Relaxed structures from a DFT study of the As vacancy at the As core of the perfect 60° dislocation in GaAs (F-43m)

They can include metastable forms and reference structures, such as a clean host or a free molecule. Learned potentials proposed many of the starting structures, and made any amorphous part.

The defect in the dipole's cell (As287Ga288, charge +3), relaxed in r2SCAN:
575
Lattice="18.9511 -19.7375 -0.8986 22.6495 19.7375 0.508 0 0 16.0337" pbc="T T T"
As 24.824 -0.432 -0.226
As 23.018 -3.706 0.011
Ga 18.36 -2.877 -0.002
Ga 25.328 -2.87 0.015
Ga 23.188 -6.171 0.141
As 16.123 -3.768 0.082
As 20.642 -16.861 0.208
Ga 23.023 -16.024 0.199
As 23.187 -13.558 0.235
As 25.606 -10.273 0.231
Ga 20.932 -9.455 0.222
As 20.878 -6.991 0.162
As 27.959 -6.923 0.207
Ga 16.278 -6.216 0.224
As 30.339 -3.44 0.19
Ga 16.118 -16.041 0.263
As 16.275 -13.585 0.328
Ga 25.549 -12.762 0.252
Ga 18.58 -12.745 0.264
As 18.626 -10.286 0.268
Ga 27.953 -9.442 0.272
Ga 30.302 -5.997 0.273
Ga 14.069 -9.493 0.383
As 14.015 -7.064 0.387
Ga 11.669 -3.487 0.43
As 11.783 -10.289 0.513
Ga 32.877 -2.745 0.493
Ga 9.466 -6.347 0.62
As 7.158 -7.034 0.719
As 9.384 -3.925 0.726
As 40.427 -0.437 0.663
As 33.502 -0.323 0.739
Ga 35.91 0.439 0.692
As 36.456 2.864 0.838
Ga 5.19 -2.838 0.853
Ga 8.253 0.281 0.922
As 5.783 -0.437 1.042
Ga 1.197 0.439 1.044
Ga 32.139 3.967 1.008
Ga 34.442 7.041 0.961
As 8.811 2.733 1.137
As 32.129 6.356 1.064
As 29.903 3.109 1.151
Ga 27.565 7.082 1.243
Ga 29.818 10.29 1.161
Ga 11.303 3.466 1.32
As 11.307 6.005 1.258
Ga 13.644 6.919 1.338
As 13.655 9.438 1.278
As 27.525 9.505 1.257
Ga 22.973 10.284 1.349
Ga 25.337 13.597 1.333
Ga 25.452 3.746 1.419
As 18.403 6.15 1.414
As 25.315 6.192 1.357
Ga 20.712 6.983 1.407
As 20.669 9.444 1.377
Ga 15.999 10.266 1.351
As 23.033 12.742 1.377
As 16.063 12.754 1.354
Ga 18.423 13.553 1.395
As 25.522 16.049 1.413
As 16.254 2.834 1.482
As 23.214 2.862 1.512
Ga 18.566 3.689 1.5
As 18.623 16.019 1.457
Ga 20.996 16.862 1.462
As 14.416 -0.557 1.619
Ga 16.686 0.397 1.666
Ga 23.625 0.423 1.736
As 21.363 -0.438 1.752
As 28.274 -0.361 1.776
As 19.526 -3.714 2.026
Ga 21.806 -2.879 1.987
As 26.607 -3.658 2.064
Ga 14.969 -2.968 2.062
Ga 28.954 -2.775 2.122
Ga 30.27 0.899 2.068
Ga 19.532 -16.024 2.217
Ga 22.038 -12.734 2.239
As 22.094 -10.267 2.229
Ga 24.425 -9.452 2.225
As 17.428 -7.017 2.231
As 24.391 -6.975 2.162
Ga 19.708 -6.173 2.158
Ga 26.72 -6.138 2.187
As 17.196 -16.886 2.258
As 19.708 -13.565 2.263
Ga 15.18 -12.735 2.343
As 29.116 -10.318 2.297
Ga 17.488 -9.467 2.277
As 31.477 -6.891 2.308
As 15.201 -10.298 2.376
Ga 12.884 -6.324 2.43
Ga 10.634 -9.519 2.536
Ga 33.854 -6.127 2.453
As 12.796 -3.888 2.469
As 34.016 -3.642 2.505
As 10.607 -7.113 2.595
Ga 36.45 -2.867 2.566
As 36.969 -0.434 2.686
Ga 39.349 0.416 2.674
Ga 6.075 -6.194 2.752
As 6.165 -3.762 2.846
Ga 8.459 -3.046 2.833
Ga 32.571 0.724 2.786
Ga 35.459 3.787 2.859
As 35.538 6.21 2.946
As 9.085 -0.692 3.048
As 2.297 -0.413 3.031
Ga 4.689 0.432 3.038
As 33.169 3.082 2.983
As 5.205 2.865 3.101
Ga 7.645 3.622 3.13
Ga 30.996 7.117 3.089
As 30.962 9.519 3.146
Ga 28.765 3.906 3.171
As 7.754 6.113 3.161
As 28.716 6.314 3.231
Ga 10.129 6.895 3.242
As 12.667 2.731 3.336
As 24.113 9.46 3.347
Ga 12.486 10.316 3.261
Ga 26.394 10.311 3.277
As 26.429 12.749 3.325
As 26.6 2.913 3.43
Ga 14.992 3.652 3.442
As 14.879 6.129 3.364
As 21.882 6.161 3.417
Ga 17.208 6.971 3.405
Ga 24.162 7.01 3.364
As 17.18 9.445 3.364
Ga 19.509 10.265 3.381
As 19.575 12.731 3.397
Ga 21.903 13.567 3.389
Ga 24.443 16.894 3.428
Ga 13.143 0.283 3.504
As 19.768 2.86 3.531
Ga 22.046 3.706 3.5
As 22.107 16.026 3.455
As 17.889 -0.443 3.723
Ga 20.16 0.415 3.712
Ga 27.048 0.496 3.729
As 24.824 -0.432 3.782
As 23.019 -3.706 4.021
Ga 18.349 -2.876 4.007
Ga 25.329 -2.87 4.024
Ga 23.187 -6.171 4.15
As 16.109 -3.751 4.105
As 20.644 -16.86 4.214
Ga 23.023 -16.025 4.207
As 23.187 -13.558 4.243
As 25.606 -10.273 4.24
Ga 20.931 -9.453 4.231
As 20.878 -6.99 4.172
As 27.959 -6.92 4.216
Ga 16.278 -6.2 4.234
As 30.338 -3.439 4.198
Ga 16.117 -16.04 4.271
As 16.275 -13.585 4.337
Ga 25.55 -12.763 4.259
Ga 18.579 -12.744 4.273
As 18.626 -10.286 4.278
Ga 27.952 -9.438 4.281
Ga 30.302 -5.996 4.282
Ga 14.073 -9.5 4.399
As 14.027 -7.076 4.419
As 11.141 -0.651 4.394
As 11.782 -10.286 4.519
Ga 11.624 -3.017 4.459
Ga 32.877 -2.745 4.502
Ga 9.468 -6.373 4.633
As 7.158 -7.049 4.732
As 40.437 -0.436 4.666
As 33.501 -0.323 4.747
Ga 35.909 0.439 4.7
As 9.461 -3.991 4.768
As 36.456 2.865 4.846
Ga 5.174 -2.848 4.878
Ga 1.211 0.439 5.039
Ga 8.149 0.35 5.044
Ga 32.139 3.968 5.016
Ga 34.441 7.043 4.968
As 5.728 -0.435 5.063
As 8.822 2.759 5.144
As 32.129 6.356 5.072
As 29.902 3.109 5.159
Ga 29.811 10.281 5.172
Ga 11.345 3.472 5.295
As 11.312 6.014 5.267
Ga 13.649 6.931 5.343
Ga 27.562 7.076 5.252
As 13.657 9.447 5.287
As 27.52 9.497 5.266
Ga 25.332 13.594 5.344
Ga 25.451 3.743 5.428
As 18.407 6.157 5.422
As 25.312 6.188 5.365
Ga 20.714 6.986 5.416
As 20.67 9.447 5.386
Ga 16.002 10.272 5.359
Ga 22.974 10.284 5.358
As 23.03 12.742 5.386
As 16.065 12.759 5.363
Ga 18.425 13.556 5.402
As 25.51 16.046 5.423
As 16.257 2.845 5.483
As 23.213 2.86 5.521
Ga 18.562 3.695 5.51
As 18.626 16.022 5.464
Ga 20.999 16.864 5.466
As 14.455 -0.526 5.576
Ga 16.686 0.404 5.687
Ga 23.624 0.421 5.742
As 21.361 -0.437 5.758
As 28.272 -0.361 5.785
As 19.522 -3.712 6.033
Ga 21.803 -2.878 5.994
As 26.606 -3.658 6.073
Ga 14.933 -2.918 6.084
Ga 28.954 -2.775 6.131
Ga 30.268 0.899 6.078
Ga 19.532 -16.025 6.223
Ga 22.038 -12.733 6.246
As 22.094 -10.267 6.238
Ga 24.425 -9.452 6.234
As 17.426 -7.012 6.24
As 24.391 -6.975 6.171
Ga 19.707 -6.171 6.168
Ga 26.72 -6.139 6.197
As 17.197 -16.886 6.265
As 19.709 -13.565 6.272
As 29.116 -10.314 6.305
Ga 17.487 -9.463 6.286
As 31.477 -6.888 6.318
Ga 15.181 -12.737 6.355
As 15.204 -10.303 6.39
Ga 12.868 -6.271 6.426
As 12.755 -3.855 6.417
Ga 10.637 -9.523 6.548
Ga 33.855 -6.125 6.462
As 34.017 -3.64 6.513
As 10.611 -7.124 6.609
Ga 36.452 -2.865 6.573
As 36.972 -0.433 6.692
Ga 39.352 0.416 6.676
Ga 6.072 -6.203 6.759
Ga 8.456 -3.077 6.809
Ga 32.571 0.724 6.795
As 6.159 -3.772 6.86
Ga 35.459 3.788 6.867
As 2.279 -0.412 7.045
As 33.169 3.082 6.991
As 35.537 6.211 6.953
As 9.049 -0.713 7.09
Ga 4.657 0.439 7.066
As 5.202 2.867 7.11
Ga 7.646 3.628 7.144
Ga 30.995 7.115 7.099
Ga 28.764 3.904 7.18
As 7.755 6.117 7.17
As 28.716 6.311 7.24
Ga 10.131 6.9 7.247
As 30.963 9.517 7.155
As 12.665 2.719 7.328
Ga 12.487 10.32 7.27
Ga 26.392 10.308 7.286
As 26.425 12.745 7.334
Ga 13.136 0.256 7.447
As 26.599 2.912 7.439
Ga 14.987 3.648 7.441
As 14.878 6.129 7.369
As 21.882 6.161 7.426
Ga 17.206 6.971 7.412
Ga 24.162 7.008 7.373
As 17.179 9.445 7.373
As 24.111 9.458 7.356
Ga 19.508 10.265 7.389
As 19.572 12.731 7.405
Ga 21.9 13.566 7.398
Ga 24.435 16.893 7.44
As 19.768 2.861 7.538
Ga 22.046 3.706 7.51
As 22.101 16.026 7.464
As 17.906 -0.438 7.73
Ga 20.171 0.416 7.726
Ga 27.045 0.495 7.738
As 24.82 -0.432 7.791
As 23.016 -3.705 8.029
Ga 18.343 -2.874 8.013
Ga 25.327 -2.87 8.033
As 16.101 -3.747 8.103
As 20.641 -16.861 8.222
Ga 23.019 -16.022 8.216
As 25.606 -10.273 8.248
Ga 20.931 -9.453 8.24
As 20.876 -6.989 8.181
As 27.96 -6.923 8.226
Ga 16.271 -6.192 8.24
Ga 23.186 -6.171 8.159
As 30.339 -3.439 8.207
Ga 16.119 -16.041 8.281
As 16.275 -13.585 8.348
As 23.187 -13.556 8.251
Ga 25.551 -12.763 8.269
Ga 18.579 -12.743 8.282
As 18.624 -10.284 8.287
Ga 27.953 -9.442 8.293
Ga 30.302 -5.996 8.292
Ga 14.069 -9.486 8.403
As 14.015 -7.062 8.408
Ga 11.637 -3.008 8.431
As 11.128 -0.637 8.404
As 11.784 -10.29 8.53
Ga 32.878 -2.744 8.511
Ga 9.469 -6.365 8.636
As 7.158 -7.048 8.74
As 40.427 -0.437 8.674
Ga 35.912 0.439 8.708
As 9.467 -3.983 8.764
As 33.503 -0.322 8.756
Ga 5.168 -2.852 8.888
As 36.457 2.865 8.855
Ga 32.139 3.967 9.025
Ga 34.443 7.041 8.978
As 5.709 -0.437 9.077
Ga 8.13 0.338 9.084
Ga 1.195 0.44 9.052
As 32.129 6.355 9.081
As 8.813 2.75 9.153
As 29.902 3.108 9.168
Ga 29.812 10.282 9.18
Ga 11.335 3.47 9.278
As 11.309 6.011 9.271
Ga 13.646 6.927 9.347
Ga 27.562 7.076 9.26
As 13.656 9.445 9.296
As 27.52 9.497 9.275
Ga 25.451 3.742 9.437
As 18.404 6.155 9.43
As 25.312 6.188 9.375
Ga 20.712 6.984 9.424
As 20.668 9.445 9.394
Ga 16.001 10.27 9.368
Ga 22.972 10.282 9.367
As 23.027 12.74 9.395
As 16.064 12.758 9.372
Ga 18.423 13.555 9.412
Ga 25.329 13.591 9.353
As 25.504 16.044 9.433
As 16.252 2.843 9.487
As 23.211 2.86 9.531
Ga 18.559 3.692 9.517
As 18.623 16.021 9.473
Ga 20.995 16.862 9.476
As 14.461 -0.533 9.556
Ga 16.688 0.402 9.682
As 21.361 -0.437 9.773
As 28.273 -0.361 9.793
Ga 23.624 0.421 9.756
As 19.52 -3.712 10.039
Ga 21.801 -2.879 10.004
As 26.606 -3.657 10.081
Ga 14.931 -2.916 10.084
Ga 28.954 -2.774 10.139
Ga 30.269 0.898 10.085
Ga 19.533 -16.026 10.234
As 22.094 -10.268 10.246
Ga 24.425 -9.452 10.242
As 17.421 -7.008 10.246
As 24.391 -6.975 10.178
Ga 19.704 -6.171 10.176
Ga 26.72 -6.139 10.205
As 17.198 -16.887 10.275
As 19.709 -13.566 10.28
Ga 22.039 -12.735 10.256
As 29.117 -10.326 10.317
Ga 17.484 -9.459 10.295
As 31.476 -6.893 10.327
Ga 15.179 -12.731 10.363
As 15.199 -10.294 10.396
Ga 12.866 -6.268 10.421
As 12.752 -3.855 10.405
Ga 33.854 -6.128 10.472
As 34.016 -3.642 10.522
Ga 10.636 -9.52 10.555
As 10.611 -7.121 10.613
Ga 36.451 -2.867 10.583
As 36.971 -0.434 10.702
Ga 39.352 0.415 10.689
Ga 6.069 -6.202 10.765
Ga 8.454 -3.082 10.804
Ga 32.572 0.724 10.803
As 6.154 -3.773 10.869
Ga 35.46 3.788 10.876
As 33.17 3.082 11
As 35.538 6.211 10.964
As 8.988 -0.713 11.136
As 2.266 -0.412 11.053
Ga 4.639 0.442 11.073
As 5.196 2.866 11.117
Ga 30.996 7.116 11.106
Ga 7.641 3.62 11.154
Ga 28.765 3.905 11.188
As 7.753 6.11 11.179
As 28.716 6.312 11.248
As 30.963 9.517 11.163
As 12.656 2.731 11.323
Ga 10.13 6.882 11.259
Ga 12.485 10.313 11.28
Ga 26.391 10.307 11.294
As 26.423 12.744 11.342
Ga 13.105 0.281 11.371
As 26.6 2.912 11.448
Ga 14.985 3.646 11.445
As 14.875 6.125 11.377
As 21.879 6.159 11.434
Ga 17.204 6.968 11.419
Ga 24.16 7.007 11.382
As 17.177 9.442 11.381
As 24.11 9.457 11.365
Ga 19.506 10.263 11.398
As 19.571 12.729 11.414
Ga 21.898 13.565 11.408
Ga 24.43 16.892 11.45
As 19.763 2.858 11.547
Ga 22.043 3.704 11.519
As 22.097 16.024 11.473
As 17.892 -0.446 11.735
Ga 20.161 0.414 11.74
Ga 27.048 0.495 11.747
As 24.823 -0.432 11.801
As 23.018 -3.706 12.036
Ga 18.342 -2.879 12.021
Ga 25.328 -2.87 12.041
As 16.096 -3.746 12.108
As 20.643 -16.861 12.233
Ga 23.022 -16.026 12.229
Ga 20.931 -9.454 12.247
As 20.877 -6.99 12.187
As 27.959 -6.923 12.233
Ga 23.187 -6.172 12.167
As 30.339 -3.44 12.215
Ga 16.119 -16.041 12.289
As 23.187 -13.559 12.261
Ga 25.55 -12.763 12.275
Ga 18.58 -12.745 12.289
As 18.626 -10.286 12.292
As 25.606 -10.273 12.256
Ga 27.953 -9.442 12.299
Ga 16.271 -6.192 12.251
Ga 30.302 -5.997 12.299
As 11.124 -0.628 12.347
As 16.276 -13.585 12.353
Ga 14.067 -9.484 12.414
As 14.012 -7.055 12.411
Ga 11.598 -3 12.383
As 11.781 -10.285 12.54
Ga 32.878 -2.745 12.519
Ga 9.468 -6.36 12.638
As 7.16 -7.047 12.744
As 40.429 -0.438 12.687
Ga 35.911 0.439 12.717
As 9.452 -3.981 12.775
As 33.503 -0.323 12.764
Ga 5.16 -2.851 12.897
As 36.457 2.864 12.863
Ga 32.14 3.968 13.033
Ga 34.442 7.044 12.987
As 5.678 -0.438 13.078
Ga 1.2 0.439 13.068
As 32.129 6.357 13.09
Ga 8.097 0.252 13.206
As 8.777 2.702 13.159
As 29.903 3.11 13.177
Ga 29.812 10.283 13.186
Ga 11.276 3.407 13.268
As 11.304 5.972 13.288
Ga 27.562 7.077 13.268
As 13.652 9.431 13.306
As 27.521 9.498 13.283
Ga 25.451 3.743 13.445
As 18.4 6.148 13.438
As 25.313 6.189 13.382
Ga 13.635 6.907 13.354
Ga 20.709 6.98 13.434
As 20.666 9.441 13.403
Ga 15.996 10.262 13.377
Ga 22.97 10.281 13.376
As 23.026 12.738 13.404
As 16.062 12.751 13.381
Ga 18.421 13.552 13.421
Ga 25.328 13.591 13.361
As 25.5 16.042 13.442
As 16.245 2.829 13.495
As 23.213 2.86 13.537
Ga 18.556 3.686 13.527
As 18.622 16.018 13.483
Ga 20.995 16.861 13.488
As 14.41 -0.556 13.561
Ga 16.675 0.387 13.692
As 21.362 -0.438 13.78
As 28.274 -0.361 13.802
Ga 23.624 0.421 13.763
As 19.524 -3.715 14.045
Ga 21.804 -2.88 14.011
As 26.607 -3.658 14.089
Ga 14.973 -2.922 14.114
Ga 28.954 -2.774 14.148
Ga 30.27 0.9 14.093
Ga 19.533 -16.026 14.243
Ga 24.425 -9.453 14.25
As 24.391 -6.976 14.187
Ga 19.707 -6.173 14.184
Ga 26.72 -6.139 14.213
As 17.197 -16.887 14.283
As 19.709 -13.566 14.288
Ga 22.039 -12.734 14.264
As 22.094 -10.268 14.254
As 29.117 -10.323 14.322
Ga 17.488 -9.467 14.3
As 17.426 -7.016 14.25
As 31.476 -6.893 14.334
Ga 15.18 -12.735 14.369
As 15.202 -10.299 14.4
Ga 12.863 -6.286 14.432
As 12.762 -3.833 14.362
Ga 33.853 -6.128 14.479
As 34.016 -3.643 14.53
Ga 10.636 -9.519 14.567
As 10.601 -7.114 14.624
Ga 36.45 -2.867 14.592
As 36.97 -0.435 14.711
Ga 39.35 0.415 14.699
Ga 6.085 -6.175 14.765
Ga 8.475 -2.915 14.767
Ga 32.572 0.724 14.811
As 6.198 -3.745 14.865
Ga 35.46 3.787 14.884
As 33.17 3.082 15.008
As 35.538 6.21 14.971
As 9.371 -0.682 15.053
As 2.274 -0.413 15.072
Ga 4.656 0.433 15.097
As 5.205 2.863 15.13
Ga 30.996 7.117 15.116
Ga 7.654 3.628 15.156
Ga 28.765 3.906 15.197
As 7.751 6.115 15.188
As 30.963 9.52 15.17
As 28.717 6.314 15.256
Ga 10.128 6.886 15.26
Ga 12.485 10.314 15.286
Ga 26.397 10.318 15.301
As 26.437 12.756 15.348
As 12.594 2.67 15.379
As 14.857 6.096 15.388
As 21.883 6.161 15.442
Ga 17.197 6.947 15.429
Ga 24.163 7.011 15.389
As 17.17 9.427 15.39
As 24.116 9.462 15.373
Ga 19.502 10.255 15.406
As 19.569 12.723 15.423
Ga 21.898 13.562 15.416
As 26.601 2.913 15.456
Ga 14.985 3.611 15.467
Ga 22.047 3.706 15.526
As 22.1 16.022 15.484
Ga 24.434 16.892 15.462
Ga 13.476 0.382 15.556
As 19.768 2.859 15.554
As 17.893 -0.447 15.743
Ga 20.163 0.415 15.744
Ga 27.048 0.496 15.754
